Crystal, Symmetry, System, Method, Remark, Result
Ti3Fe2Ga, P4/mmm, "(110) surface, 6.2 Å film", DFT-r2SCAN, -, electron work function 4.5 eV
Ag3CuAl2, -, "(110)-oriented slab, roughly 9 angstroms thick, using the ordered phase's crystallographic axes, outermost silver atoms replaced by platinum", BEEF-vdW, doubtful, electron work function 4.7 eV
tetragonal Mg4ScSe5(110) surface, I4/mmm, 10.8 Å thin film, DFT-r2SCAN, -, electron work function 2.7 eV
orthorhombic BaSn2Te3(110) surface, Pmc2_1, 12.3 Å thin film, BEEF-vdW, -, valence band maximum below the vacuum level 5.0 eV
Sr2Pd3ZnSi4, C222, "Pb substituting for Si (site 3 of 3), 1 in 12", DFT-r2SCAN, -, unit cell dimension a 6.119 angstrom; unit cell dimension b 6.082 angstrom; lattice parameter c 10.27 angstrom; mean distance between the dopant and its 5 nearest neighbours 2.838 angstrom; ΔV_atom/V_atom 2.989 %
ZrSnO4, C2/c, "(010) surface, 10.6 Å film", HISS, doubtful: it includes the strain energy of another functional's geometry, surface energy per unit area 0.9 J m-2
tetragonal PdS(101) surface, P4_2/mmc, 15.1 Å thin film, DFT-HSE06, -, valence band maximum below the vacuum level 6.2 eV
Rh5Al, -, "(101)-oriented slab, ≈11-Å-thick layer, film plane {331} in the underlying cubic frame, outermost Rh exchanged for Ir", DFT-r2SCAN, -, electron work function 4.9 eV
orthorhombic LiInS2(100) surface, Pna2_1, 6.9 Å thin film, DFT-r2SCAN, -, surface energy per unit area 0.5 J m-2
CoC4N2H4Cl2, -, "substitutional phosphorus impurity at the carbon site (PC) in a sheet, 1 of 8 replaced", DFT-r2SCAN, -, unit cell dimension a 3.618 angstrom; unit cell dimension b 6.729 angstrom; out-of-plane distance between the outermost atoms 4.462 angstrom; d_avg (doped site to nearest atom) 1.414 angstrom; relative change in area per atom -1.804 %
hexagonal Co3Si, P6_3/mmc, "substitutional titanium impurity at the cobalt site (TiCo), 1 of 18 replaced", r2SCAN+rVV10, -, substitution energy E_sub -1.0 eV
hexagonal Zr5Ge3N, P6_3/mcm, -, DFT-r2SCAN, -, unit cell dimension a 7.995 angstrom; lattice parameter c 5.661 angstrom
monoclinic GeS2O8, C2/m, "neutral lithium interstitial (Li_i), 33-atom supercell", DD-RSH-CAM, doubtful, computed maximum bandgap in the neighbourhood of the Fermi energy 3.708 eV
PdGeS3, -, "substitutional indium impurity at the palladium site (InPd) in a sheet, 1 of 4 replaced", MGGAC, -, computed energy gap between occupied and unoccupied states 0.000 eV
6R-TaSe2, R3m, "substitutional germanium impurity at the selenium site (GeSe) (site 1 of 4), 1 of 16 replaced", HSE06+D3(BJ), "doubtful: the cells may differ in a second way, such as a distortion that only some of them made, so their differences needn't come from the stated change", density of states within about 0.4 eV of the Fermi energy 0.368 states/eV per atom
trigonal Li2ZrF6(10-11) surface, P-31m, 12.6 Å thin film, HISS, -, computed Eg 9.8 eV